1. L12 Ni3Ge, +1.6% uniaxial strain along [111], other dimensions held: PET-OMat-S (machine-learned potential) (remark: without LO-TO splitting) highest-frequency Γ mode without LO–TO splitting 282 cm⁻¹
2. GaAgLaCa (space group F-43m, No. 216), on the lattice of CaLaCuGa: DFT-PBEsol (remark: without LO-TO splitting) highest-frequency Γ mode without LO–TO splitting 186 cm⁻¹
3. cadmium pyrophosphate (space group C2/m, No. 12): DFT-r2SCAN (remark: without LO-TO splitting) highest-frequency Γ mode without LO–TO splitting 1090 cm⁻¹
4. NaNbSe3 (space group R-3): SOGGA11 (remark: without LO-TO splitting) highest-frequency Γ mode without LO–TO splitting 264 cm⁻¹